Simulation summary

| crystal | symmetry | case | method | remark | total spin moment m_s of the cell [μB] | largest on-site spin moment [μB] |
|---|---|---|---|---|---|---|
| ZnNiGeO₄ | #63 | F-on-O substitution (F_O) (3-fold site), 4.17% F-doped | DFT (PBEsol) | not the ground state | 11.07 | 1.528 |